First-principles data

PBEsol ΔSCF on r2SCAN+rVV10 geometries gives a C atom (in C3H8Si; bonded to 2 H and Si, and to Si of the surface) of reacted SiMe3Cl (split into C3H8Si (on N and Si), H (on N) and Cl (on Si)) on bare (0001) face of beta-Si3N4 (adsorbed at a surface density of 0.67 × 10¹⁴ per cm²) (remark: not checked against measurements; the surface is metastable, as it has a lower form; other products may be lower) a ΔBE(C 1s) vs. C bonded to 3 H and 1 Si in Me3SiCl(g) of -1.21 eV.